DFT results

Sc3MnPd2 in Pmmm by DFT (r2SCAN) => mean Bader charge (Sc) 1.49 e, mean Bader charge (Mn) -1.18 e, mean Bader charge (Pd) -1.65 e